First-principles data

## AlBNP in C2/m, at 10 GPa
DFT-LDA results
hole effective mass (harmonic mean over directions): 0.495 m₀

## Ag3Cu5 in P2/m
HSE results
remark: doubtful: the k-mesh, or the interpolation on it, may be too coarse
density of states N(E) averaged over approximately EF ± 0.2 eV: 0.217 states/eV per atom

## CsBiS2 in R3m
B3PW91 results
calculated Eg^dir: 2.635 eV
experimental value: CsBiS2 (β, CsSbS2 type, P21/c): band gap = 1.43 eV

## Sr2In6Si in P-3m1
MACE-MPA-0 (machine-learned potential) results
bulk modulus B: 35 GPa